Simulation summary

| Crystal | Theory | Result |
|---|---|---|
| Ta(CH<sub>3</sub>)<sub>3</sub>Cl<sub>2</sub> + SiF<sub>2</sub> → Ta(SiF<sub>2</sub>CH<sub>3</sub>)(CH<sub>3</sub>)<sub>2</sub>Cl<sub>2</sub> (insertion, gas phase) | ωB97X-D3(BJ) | Ta-C distance (broken bond, in the product) 3.93 Å; Ta-C Mayer bond order (broken bond, in the product) 0.00; Ta-Si distance (new bond in the product) 2.62 Å; Ta-Si Mayer bond order (new bond in the product) 0.94; Si-C distance (new bond in the product) 1.85 Å; Si-C Mayer bond order (new bond in the product) 1.14 |
| gas-phase proton-transfer reaction Ta(CH<sub>3</sub>)<sub>3</sub>Cl<sub>2</sub> + PH<sub>3</sub> → Ta(CH<sub>3</sub>)<sub>2</sub>(PH<sub>2</sub>)Cl<sub>2</sub> + CH<sub>4</sub> | ωB97X-D3(BJ) | Ta-C distance (reacting bond in the first reactant) 2.14 Å; Ta-C Mayer bond order (reacting bond in the first reactant) 1.10; Hirshfeld charge on the Ta in the first reactant 0.68 e; H-P distance (reacting bond in the second reactant) 1.42 Å; H-P Mayer bond order (reacting bond in the second reactant) 0.98 |
| gas-phase ligand exchange Ta(N(CH<sub>3</sub>)<sub>2</sub>)5 + Al(CH<sub>3</sub>)<sub>3</sub> → Ta(N(CH<sub>3</sub>)<sub>2</sub>)4(CH<sub>3</sub>) + Al(N(CH<sub>3</sub>)<sub>2</sub>)(CH<sub>3</sub>)<sub>2</sub> | ωB97X-D3(BJ) | Ta-C distance (new bond in the first product) 2.20 Å; Ta-C Mayer bond order (new bond in the first product) 1.04; Hirshfeld charge on the Ta in the first product 0.71 e; Al-N distance (new bond in the second product) 1.78 Å; Al-N Mayer bond order (new bond in the second product) 1.14; Hirshfeld charge on the Al in the second product 0.57 e |